DFT results

r2SCAN with semicore states predicts that the 24 Zn atoms in a-InGaZnO4 (cooling rate 270 K/ps) (defect-free quenched configuration #8) (remark: such values missed their lab check; a learned potential made the glass) has a mean abs(C_Q) of Zn-67 over all sites of 27.4 MHz, a mean absolute ⁶⁷Zn quadrupolar coupling constant C_Q over the 19 sites coordinated by 4 O atoms of 27.5 MHz and a mean absolute ⁶⁷Zn quadrupolar coupling constant C_Q over the 4 sites coordinated by 5 O atoms of 21.6 MHz.